Simulation summary

- A15 Ta<sub>3</sub>Sn: PBEsol (remark: doubtful) electronic DOS in a window of about ±0.4 eV centered on the Fermi energy 0.909 states/eV per atom
- MoSTe (Pm), Bi-on-Te substitution (site 2 of 4), 25% Bi-doped: r2SCAN+D3(BJ) electronic DOS in a window of about ±0.4 eV centered on the Fermi energy 0.436 states/eV per atom
- HfTiVN3 (P3m1), neutral Ti vacancy, 24-atom cell: PBEsol electronic DOS in a window of about ±0.4 eV centered on the Fermi energy 0.392 states/eV per atom
- RuCuAl<sub>4</sub> (R-3m), neutral missing Al atom (4-fold site), periodic cell with 24 atoms: PBE electronic DOS in a window of about ±0.4 eV centered on the Fermi energy 0.445 states/eV per atom
- platinum (Cmcm): PBEsol electronic DOS in a window of about ±0.4 eV centered on the Fermi energy 1.567 states/eV per atom, direction-averaged ω<sub>p</sub> 8.322 eV, product of resistivity and electron mean free path, averaged over directions 3.885 10⁻¹⁶ Ω m²; vs experiment: Pt (fcc, Fm-3m): plasma energy = 5.15 eV (optical)
- ordered Sn<sub>0.5</sub>Ge<sub>0.5</sub> (P6<sub>3</sub>mc), neutral interstitial O, periodic cell with 36 atoms: PBEsol electronic DOS in a window of about ±0.4 eV centered on the Fermi energy 0.077 states/eV per atom
- Nb<sub>2</sub>TaCN<sub>2</sub> (I4mm), P-on-N substitution (next to 2 Nb and 4 Ta), substituted fraction x = 1/10: PBEsol electronic DOS in a window of about ±0.4 eV centered on the Fermi energy 0.412 states/eV per atom
- CdO (Fm-3m), neutral Cu interstitial, 32-atom cell: PBE electronic DOS in a window of about ±0.4 eV centered on the Fermi energy 0.038 states/eV per atom
- Ru<sub>2</sub>CoNiAl<sub>4</sub> (R-3m), Pd-on-Ru substitution, substituted fraction x = 1/8: PBE electronic DOS in a window of about ±0.4 eV centered on the Fermi energy 0.288 states/eV per atom
- TiN (P-6m2): PBEsol electronic DOS in a window of about ±0.4 eV centered on the Fermi energy 0.662 states/eV per atom, spin polarization near the Fermi level 16.89 %, maximum local spin moment 0.249 Bohr magnetons
- B2 CoFe (Pm-3m), neutral Co-on-Fe antisite, periodic cell with 32 atoms: PW91 electronic DOS in a window of about ±0.4 eV centered on the Fermi energy 0.834 states/eV per atom, spin polarization near the Fermi level -63.98 %, net spin magnetisation per cell 69.84 Bohr magnetons, maximum local spin moment 2.697 Bohr magnetons
- BaSrCuO<sub>3</sub> (Pmmn): PBE electronic DOS in a window of about ±0.4 eV centered on the Fermi energy 0.129 states/eV per atom, spin polarization near the Fermi level 9.31 %
- Sc<sub>2</sub>PBr<sub>3</sub> (P4/mmm), neutral missing Br atom (4-fold site), periodic cell with 24 atoms: LDA (remark: doubtful) electronic DOS in a window of about ±0.4 eV centered on the Fermi energy 0.454 states/eV per atom
- Hf<sub>3</sub>TaTeSe<sub>7</sub>, 2D sheet: revPBE (remark: doubtful) electronic DOS in a window of about ±0.4 eV centered on the Fermi energy 0.319 states/eV per atom
- Ga<sub>2</sub>AlAsSb<sub>2</sub> (F222): PBEsol electronic DOS in a window of about ±0.4 eV centered on the Fermi energy 0.367 states/eV per atom
- Ag<sub>3</sub>Sb (Pmmn), with +2% equibiaxial strain applied parallel to (010): LDA electronic DOS in a window of about ±0.4 eV centered on the Fermi energy 0.254 states/eV per atom